| Compound | Symmetry | System | Functional | Remark | Result |
|---|---|---|---|---|---|
| I2N2Sr2Ti | I4/mmm | at p = 10 GPa | DFT (r2SCAN) | doubtful | hole mass (harmonic mean over directions) 1.158 m_e |
| O6Sr2TiZr | I4/m | - | rigid-ion Morse (force field) | - | volume 13.1 Å³/atom |
| O6SnSr2Zr | P4/mmm | - | optB88-vdW | doubtful: it includes the strain energy of another functional's geometry | formation energy -3.06 eV/atom |
| Pb4Se5Sn | I4/mmm | - | GFN1-xTB (tight binding) | - | bulk modulus 98 GPa |